HSE06 hybrid DFT predicts that YHfNO2 (I2_12_12_1, orthorhombic) has a maximum first-shell Y–neighbour separation r_max of 2.361 Å.